Simulation summary

| compound | system | theory | remark | result |
|---|---|---|---|---|
| aqueous cleavage of the Sn-O bond of Sn(CH3)(OH)2-OSn(OH)2CH3 (a cluster model of a tin-oxo resist) by two HF | with 3 extra waters treated explicitly, 1 mol L⁻¹ preassembled etchant, metal first coordinates the incoming group | r2SCAN-D4/SMD//B3LYP-D4 | this method missed its lab check; in ωB97M-V/SMD it lies below a neighboring minimum, so is no barrier from that side; includes the metal's uptake of water; the metal may hold too few waters; forms with a further bridge, which can be much lower, were left out | Gibbs free energy of TS2 (2 H transfers) relative to the separated reactants at 25 °C -38.4 kJ mol⁻¹ |
| OH⁻ attack on a Ga(OH)2(H2O)-PH2 cluster representing GaP with Ga–P bond rupture in aqueous medium | hydrolysis reaction, 4 additional explicit waters, etchant concentration 1 mol/L | LC-ωPBE-D3(BJ)/SMD//B3LYP-D4 | this method missed its lab check; in ωB97M-V/SMD it lies below a neighboring minimum, so is no barrier from that side; includes the metal's uptake of water; the metal may hold too few waters | relative free energy of the second transition structure (H transfer) at 25 °C, with the sum of the isolated reactants set to zero 19.0 kJ mol⁻¹ |
| H2PO4⁻-assisted hydrolysis of the Si–N bond in Si(OH)3-N(SiH3)2 (a silicon nitride cluster model) in aqueous solution | extra explicit waters: 3, etchant: 1 M, mechanism: associative | r2SCAN-D4/SMD//B3LYP-D4 | this method missed its lab check; in ωB97M-V/SMD it lies below a neighboring minimum, so is no barrier from that side | relative Gibbs energy of TS2 (Si-N cleavage and H transfer, 25 °C, separated reactants = 0) 53.9 kJ mol⁻¹ |
| the aqueous cleavage of the Si-Si bond of Si(SiH3)2(OH)-SiH3 (a cluster model of silicon) by F⁻ with NH4⁺ | 3 further explicit waters, etchant at 1 mol/L, its parts already together, associative path | r2SCAN-D4/SMD//B3LYP-D4 | this method missed its lab check; in ωB97M-V/SMD it lies below a neighboring minimum, so is no barrier from that side | ΔG_TS2 (Si-Si breaking, T = 25 °C, relative to the free reactants) 69.9 kJ mol⁻¹; G(TS3, H transfer) − G(isolated reactants) at 25 °C 54.9 kJ mol⁻¹ |
| aqueous-phase scission of the Si-O linkage by HF in the Si(CH3)2(OH)-OH cluster representing a low-κ SiCOH dielectric | extra explicit waters: 3, etchant: 1 M, mechanism: associative | ωB97M-V/C-PCM//B3LYP-D4 | this method missed its lab check; in ωB97M-V/SMD it lies below a neighboring minimum, so is no barrier from that side | Gibbs free energy ΔG at 25 °C of the second transition state, involving cleavage of the Si–O bond and 2 hydrogen transfers, referenced to infinitely separated reactants 83.2 kJ mol⁻¹ |
| aqueous cleavage of the Si-Si bond of Si(OH)-Si at a corner of a ten-atom cage cut from silicon and capped with H, as on a (111) face (a cluster model of silicon) by HF | extra explicit waters: 3, etchant: 1 M, mechanism: associative | r2SCAN-D4/SMD//B3LYP-D4 | this method missed its lab check; no saddle was found, so a constrained structure stands in for it | ΔG_TS2 (Si-Si breaking, T = 25 °C, relative to the free reactants) 86.4 kJ mol⁻¹ |
| aqueous Si-O scission with the HF/H3O⁺ pair as the etchant (Si(OSiH3)2(OH)-OH cluster for SiO2) | 3 additional explicit water molecules, 1 M preassociated etchant, associative pathway | r2SCAN-D4/SMD//B3LYP-D4 | this method missed its lab check; in ωB97M-V/SMD it lies below a neighboring minimum, so is no barrier from that side | relative free energy of the second transition structure (H transfer) at 25 °C, with the sum of the isolated reactants set to zero 40.3 kJ mol⁻¹; G(TS3, H transfer) − G(isolated reactants) at 25 °C 36.3 kJ mol⁻¹; ΔG‡ of TS4 (H transfer) measured from the separated reactants at 25 °C 33.3 kJ mol⁻¹ |
| attack of aqueous HF2⁻ on the SiGe cluster model GeH(SiH3)2-GeH3 with cleavage of the Ge–Ge bond | adduct-free direct pathway, 1 M etchant, 3 added explicit waters | ωB97M-V/SMD//B3LYP-D4 | this method missed its lab check; no saddle was found, so a constrained structure stands in for it; a structure keeps a stray imaginary mode | ΔG_TS2 (Ge-O bond forming + H transfer, T = 25 °C, relative to the free reactants) 155.6 kJ mol⁻¹ |
| aqueous cleavage of the Si-H bond of SiH(SiH3)2-H (a cluster model of silicon) by OH⁻ with N(CH3)4⁺ | 3 additional explicit water molecules, 1 M preassociated etchant, associative pathway | PBE0-D3(BJ)/SMD//B3LYP-D4 | this method missed its lab check; no saddle was found, so a constrained structure stands in for it | G(TS2) − G(separated reactants) for the Si–H bond-breaking step at 25 °C 69.0 kJ mol⁻¹ |
| the aqueous cleavage of the Ge-Si bond of GeH(OH)2-SiH3 (a cluster model of SiGe) by water | 3 further explicit waters, in pure water, direct path with no adduct | LC-ωPBE-D3(BJ)/SMD//B3LYP-D4 | this method missed its lab check; in ωB97M-V/SMD it lies below a neighboring minimum, so is no barrier from that side | Gibbs free energy of TS2 (2 H transfers) relative to the separated reactants at 25 °C 163.1 kJ mol⁻¹ |
| reaction of the F⁻ anion with SiH2(GeH3)–GeH3 (model compound for SiGe) that cleaves the Si–Ge linkage in water | extra explicit waters: 3, etchant: 1 M, mechanism: associative | r2SCAN-D4/SMD//B3LYP-D4 | this method missed its lab check; no saddle was found, so a constrained structure stands in for it | G(TS2) − G(separated reactants) for the Si–Ge bond-breaking step at 25 °C 77.7 kJ mol⁻¹; TS3 free energy referenced to the free reactants (Si-O bond making, 25 °C) 78.8 kJ mol⁻¹ |
| the aqueous cleavage of the Si-N bond of Si(NHSiH3)3-NH2 (a cluster model of silicon nitride) by water (helped by H2PO4⁻) | 3 further explicit waters, etchant at 1 mol/L, associative path | ωB97M-V/C-PCM//B3LYP-D4 | this method missed its lab check; in ωB97M-V/SMD it lies below a neighboring minimum, so is no barrier from that side | G(TS2) − G(separated reactants) for the Si–N bond-breaking step at 25 °C 5.0 kJ mol⁻¹ |